Task: estimate the mBEEF result for W$_{2}$AlSi$_{3}$ (P4mm, no. 99).
Answer: density of states within about 0.2 eV of the Fermi level 0.337 states/eV per atom

Task: estimate the DFT-LDA result for Ba$_{2}$CuZn (R3m, no. 160).
Answer: density of states within about 0.2 eV of the Fermi level 0.823 states/eV per atom and mean Fermi velocity 4.042 10⁵ m/s

Q: What does HSE06 hybrid DFT give for MoPt$_{3}$Zn$_{2}$ (P4/mmm, no. 123)?
A: The density of states within about 0.2 eV of the Fermi level is 0.367 states/eV per atom, the shear modulus (Hill average) is 97.89 GPa, the Young's modulus (Hill average) is 255.1 GPa, the elastic constant C11 is 431.6 GPa, the elastic constant C12 is 78.12 GPa and the elastic constant C13 is 159.3 GPa.

Task: estimate the BLYP result for HfZrTi$_{2}$N$_{4}$ (Pmmm, no. 47).
Answer: density of states within about 0.2 eV of the Fermi level 0.418 states/eV per atom

Task: estimate the DFT (PBEsol) result for Sc$_{3}$GeSe$_{2}$ (Immm, no. 71) (uniaxially strained by -1.5% along [100]).
Answer: density of states within about 0.2 eV of the Fermi level 0.332 states/eV per atom, energy relative to the unstrained cell 1.659 meV/atom and uniaxial stress, positive in tension -1.758 GPa

Task: estimate the r2SCAN meta-GGA result for TiNb (I4/mmm, no. 139).
Answer: density of states within about 0.2 eV of the Fermi level 1.687 states/eV per atom

Q: What does DFT (PBEsol) give for LaRh$_{2}$Si$_{2}$N (I4/mmm, no. 139)?
A: The density of states within about 0.2 eV of the Fermi level is 0.378 states/eV per atom, the shear modulus (Hill average) is 78.78 GPa, the Young's modulus (Hill average) is 206.2 GPa, the elastic constant C11 is 251.0 GPa, the elastic constant C12 is 144.1 GPa and the elastic constant C13 is 121.0 GPa.

Q: What does optB86b-vdW give for Ru$_{3}$Pt$_{2}$Ni (P4/mmm, no. 123) (+1.5% biaxial strain parallel to (100), zero out-of-plane strain)?
A: The density of states within about 0.2 eV of the Fermi level is 1.422 states/eV per atom, the energy relative to the unstrained cell is 11.73 meV/atom and the mean in-plane stress, positive in tension is 9.052 GPa.

Q: What does HSE06 hybrid DFT give for In5PSb4 (R3m) (+1.5% biaxial strain in the (0001) plane)?
A: The density of states within about 0.2 eV of the Fermi level is 0.029 states/eV per atom, the energy relative to the unstrained cell is 4.462 meV/atom and the mean in-plane stress, positive in tension is 1.412 GPa.

Task: estimate the BEEF-vdW result for TiTaCSe$_{2}$ (P3m1, no. 156).
Answer: density of states within about 0.2 eV of the Fermi level 0.408 states/eV per atom, shear modulus (Hill average) 25.76 GPa, Young's modulus (Hill average) 63.17 GPa, elastic constant C11 208.0 GPa, elastic constant C12 51.50 GPa and elastic constant C13 1.88 GPa

Task: estimate the r²SCAN+rVV10 result for Zr$_{4}$GeSi (I422, no. 97) ((100) biaxial strain, ε = -1.5%).
Answer: density of states within about 0.2 eV of the Fermi level 0.426 states/eV per atom, energy relative to the unstrained cell 7.854 meV/atom and mean in-plane stress, positive in tension -4.401 GPa

Q: What does r²SCAN+D3(BJ) give for H2Cl3 (Fdd2)?
A: The density of states within about 0.2 eV of the Fermi level is 0.472 states/eV per atom.

Q: What does r2SCAN meta-GGA give for Ti2CuAg3 (P-6m2) (-0.75% biaxial strain in the (11-20) plane)?
A: The density of states within about 0.2 eV of the Fermi level is 0.689 states/eV per atom, the energy relative to the unstrained cell is 1.366 meV/atom and the mean in-plane stress, positive in tension is -1.786 GPa.

Q: What does HSE06 hybrid DFT give for HfPt$_{5}$ (Cmmm, no. 65)?
A: The density of states within about 0.2 eV of the Fermi level is 0.534 states/eV per atom.

Q: What does r2SCAN meta-GGA give for ScIr$_{2}$Ga (Fm$\bar{3}$m, no. 225) ((110) biaxial strain, ε = +2%)?
A: The density of states within about 0.2 eV of the Fermi level is 0.137 states/eV per atom, the energy relative to the unstrained cell is 13.36 meV/atom and the mean in-plane stress, positive in tension is 6.794 GPa.

Task: estimate the DFT (PBEsol) result for CaAu5 (P6/mmm).
Answer: density of states within about 0.2 eV of the Fermi level 0.312 states/eV per atom, Drude plasma energy (mean over directions) 6.092 eV, Drude plasma energy (in the basal plane) 5.109 eV, Drude plasma energy (along c) 7.690 eV, resistivity times mean free path, ρλ (mean over directions) 13.11 10⁻¹⁶ Ω m² and resistivity times mean free path, ρλ (in the basal plane) 17.28 10⁻¹⁶ Ω m²

Q: What does HISS give for La$_{2}$Pd$_{3}$ (Immm, no. 71)?
A: The density of states within about 0.2 eV of the Fermi level is 0.546 states/eV per atom.

Task: estimate the AM05 result for CrB-type ScSi (Cmcm) (-1% uniaxial strain along [010]).
Answer: density of states within about 0.2 eV of the Fermi level 0.528 states/eV per atom and mean Fermi velocity 4.266 10⁵ m/s

Q: What does r2SCAN meta-GGA give for Hf$_{2}$WPd (P4/mmm, no. 123) (+4.5% axial strain along [110] at fixed cross-section)?
A: The density of states within about 0.2 eV of the Fermi level is 0.701 states/eV per atom, the mean Fermi velocity is 4.322 10⁵ m/s, the energy relative to the unstrained cell is 27.72 meV/atom and the uniaxial stress, positive in tension is 10.39 GPa.

Task: estimate the r2SCAN meta-GGA result for PtTe$_{5}$ (Cmmm, no. 65).
Answer: density of states within about 0.2 eV of the Fermi level 0.277 states/eV per atom

Q: What does TM give for TaIrCu4 (F-43m)?
A: The density of states within about 0.2 eV of the Fermi level is 0.234 states/eV per atom.

Task: estimate the DFT (PBEsol) result for Nb$_{3}$B$_{2}$ (P4/mbm, no. 127).
Answer: density of states within about 0.2 eV of the Fermi level 0.291 states/eV per atom

Task: estimate the r²SCAN-L result for Rh3Cd2Sb (P-3m1) (on the lattice of Rh3Zn2Sb).
Answer: density of states within about 0.2 eV of the Fermi level 0.569 states/eV per atom

Q: What does r²SCAN+D3(BJ) give for CaScZn4 (Pmmm)?
A: The density of states within about 0.2 eV of the Fermi level is 0.490 states/eV per atom.